Calculated properties

Q: What does r²SCAN-D4//ωB97X-D3(BJ) give for the gas-phase dissociative ionization e⁻ + SiCpF → SiF⁺ + Cp + 2 e⁻ (remark: not checked against measurements)?
A: The reaction threshold energy from thermochemistry at 0 K is 10.77 eV.

Q: What does HSE06 hybrid DFT give for diffusion of the Sn_Si-V_Si complex in 4H-SiC (path: the lowest for long-range travel within one plane, charge -2) (remark: a rival form or path lies close; the supercell may bias an open shell's anisotropy; not checked against measurements)?
A: The minimum eigenvalue of ΔPij = Pij(saddle) − ⟨Pij(ground state)⟩, averaged over orientations, P being the elastic dipole tensor (positive for expansion) is -16.3 eV, the middle eigenvalue of ΔP = P_saddle − ⟨P_ground state⟩, with ⟨ ⟩ the average over orientations (positive for lattice expansion) is -4.0 eV and the max. principal value of the migration dipole tensor, transition state minus orientational average of the ground state (> 0 for expansion) is 14.5 eV.

Q: What does r2SCAN meta-GGA give for a Zn atom (bonded to 4 O; 3.57 Å from the defect) at interstitial H (charge -1; as a hydroxyl; nearest metals Zn at 2.5 Å, In at 2.7 Å, In at 2.8 Å, Ga at 2.9 Å and Zn at 2.9 Å) in amorphous 2:2:1 indium-gallium-zinc oxide (remark: not checked against measurements; a learned potential made the glass; it may ionize in a larger cell; metals trap two of the electrons, and in HSE06 such forms are almost never as stable as charge +1; includes a lasting rearrangement of the glass; without the cell's charged background, about 0.2 eV higher per unit of positive charge; with the core hole its sign may differ)?
A: The ΔEB(Zn 1s, initial state) with respect to the pristine-film Zn average is 0.04 eV and the Zn 1s binding energy shift in the initial-state approximation, relative to the same atom without the defect is -0.10 eV.

Task: estimate the ωB97M-V/C-PCM//B3LYP-D4 result for the aqueous cleavage of the Si-Cl bond of Si(SiH3)3-Cl (a cluster model of silicon after a halogen's etch) by water (helped by F⁻) (with 3 extra water molecules treated explicitly, 1 mol L⁻¹ etchant, direct pathway involving no adduct) (remark: this method missed its lab check; rough, as its top isn't a saddle).
Answer: Gibbs free energy barrier at 25 °C (largest rise from the reactants or any preceding minimum, including off-path minima) 71.5 kJ mol⁻¹ and log10 of the Eyring rate constant per bond (s⁻¹) at 25 °C and 1 M etchant 0.3

Task: estimate the transition-state theory on CCSD(T)//PBE0-D3(BJ) with Lindemann falloff result for the gas-phase reaction Pt(CH3)3Cp → Pt(CH3)Cp + C2H6 (remark: the same calculation in ωB97M-V missed its lab check on main-group rates).
Answer: base-10 logarithm of the reaction rate constant in s⁻¹ at 300 °C in N₂ at 100 Pa -5.6

Q: What does RPBE give for the Σ17 [11̄0] symmetric tilt boundary with (334) boundary planes in CsCl-type RhAl (remark: not checked against measurements; a lower structure may exist)?
A: The excess energy of the grain boundary per unit area is 1.476 J m-2.

Q: What does LAK on r²SCAN geometries give for a Ga atom (bonded to 5 O; 2.69 Å from the defect) at an O vacancy (charge +2; the missing O was bonded to 1 Ga and 2 Zn; nearest metals Zn at 2.2 Å, Zn at 2.4 Å, Ga at 2.5 Å, Ga at 2.7 Å and Ga at 2.7 Å) in InGaZnO₄ (amorphous, quench rate = 270 K/ps) (remark: such values missed their lab check; a learned potential made the glass; includes a lasting rearrangement of the glass)?
A: The quadrupole interaction constant C_Q of the ⁷¹Ga nucleus is 16.5 MHz.

Task: estimate the LAK on r²SCAN geometries result for a Ga atom (neighbours O at 1.82, 1.83 and 1.85 Å; H at 1.68 Å; nearest metal Zn at 2.91 Å; 1.68 Å from the defect) at an O vacancy holding one H (charge +1; as H on metal; the missing O was bonded to 1 Ga and 2 Zn; nearest metals Ga at 1.7 Å, Zn at 1.9 Å, Zn at 2.9 Å, Ga at 3.4 Å and Zn at 3.4 Å) in amorphous 1:1:4 indium-gallium-zinc oxide (remark: such values missed their lab check; a learned potential made the glass; the sign means little, as η is near 1).
Answer: quadrupole interaction constant C_Q of the ⁷¹Ga nucleus 9.8 MHz and asymmetry parameter η of the electric field gradient tensor 0.93

Q: What does rev-vdW-DF2 give for the reaction AlH3(N(CH3)3)* → AlH3* + N(CH3)3* on Al-terminated RuAl(100) precovered with 1.9 tmm per nm² (1.07 nm² cell, tmm: trimethylenemethane) (remark: this method missed its lab check on clean surfaces' barriers; no saddle was found on the path)?
A: The energy barrier of the proposed pathway from the adsorbed reactant is 0.92 eV, the highest energy on the proposed pathway, relative to the vapor-phase reactant is -1.23 eV and the gas-referenced peak energy of the proposed pathway relative to that on the bare surface is 0.13 eV.

Q: What does transition-state theory on CCSD(T)//PBE0-D3(BJ) give for the gas-phase reaction Se(OEt)2 → Se(OH)(OEt) + C2H4 (remark: not checked against measurements)?
A: The log10(k∞/s⁻¹) at 200 °C is -13.6, the log10(k∞/s⁻¹) at 300 °C is -8.8 and the log10(k∞/s⁻¹) at 400 °C is -5.4.

Q: What does PBEsol on r²SCAN+rVV10 geometries give for an isolated slab with 6 metal-atom layers built from bulk P21/c ZrO₂ in the (1̄11) orientation (bare, doped with 1 Ti for Zr per 44 Å² cell, dopants in the outermost cation layer) (remark: not checked against measurements)?
A: The dopant formation energy with rutile TiO₂ as source and monoclinic ZrO₂ as sink is 0.169 eV per Ti and the Δ(E_vac,near − E_vac,far) on doping (faces near to and far from the dopants) is 0.19 eV.

Q: What does transition-state theory on r²SCAN+rVV10 give for the reaction Hf(MeCp)2Me2 → HfC13H15* + H* + H* + CH3* (in which further bonds part too; Hf(MeCp)2Me2 = dimethylbis(methylcyclopentadienyl)hafnium) on bare tungsten(110) (A = 1.13 nm², P = 10 Pa) (remark: this method missed its lab check on sticking probabilities; a higher saddle may lie on the way; crowded by its periodic images; other bonds change too; the adsorbed molecule has a nearly broken bond; with estimated vibrations)?
A: The log₁₀ of the net reaction rate per surface site (s⁻¹) at 150 °C, side reactions ignored is 4.1, the log₁₀ of the net reaction rate per surface site (s⁻¹) at 250 °C, side reactions ignored is 4.1, the log₁₀ of the net reaction rate per surface site (s⁻¹) at 350 °C, side reactions ignored is 4.0 and the log₁₀ of the net reaction rate per surface site (s⁻¹) at 450 °C, side reactions ignored is 4.0.